Simulation summary

crystal & space group & method & heat of formation [eV per atom] \\
\hline
CuTiGeSi & P4/nmm & DFT-r2SCAN & -0.4 \\
In$_2$Pt$_9$Ni & P4/mmm & DFT-r2SCAN & -0.3 \\
Mn$_2$BiRbCl$_8$ & P-1 & r2SCAN+U+rVV10 & -1.5 \\
Ga$_2$RaSiS$_6$ & P1 & DFT-r2SCAN & -1.2 \\
PdNi$_3$Zr$_2$HfAs$_4$ & Pm & DFT-r2SCAN & -0.8 \\
Pt$_4$U$_3$ & R-3 & DFT-r2SCAN & -0.9 \\
Sn$_4$Pd$_2$Y$_3$ & C2/m & DFT-r2SCAN & -0.8 \\
Mg$_2$Si$_2$AsP$_3$ & C2 & DFT-r2SCAN & -0.5 \\